{"formula": "B36 C1 Ge9 Mg3", "sg": "R3m, rhombohedral", "xc": "r2SCAN", "shear modulus of elasticity [GPa]": 115, "elastic modulus (E) [GPa]": 277}
{"formula": "Nb2 O6 Sr1 (110) surface", "sg": "Pbcn, orthorhombic", "xc": "r2SCAN", "surface energy [J/m²]": 0.93}
{"formula": "Tb6RhCd5", "sg": "Immm", "case": "(101) surface", "xc": "r2SCAN", "surface energy [J/m²]": 1.14}
{"formula": "Cu1 Ga1 Se4 Sn1", "sg": "I-4, tetragonal", "xc": "r²SCAN, of the electrons alone, at long wavelengths", "n_max − n_min": 0.072, "n": 3.002}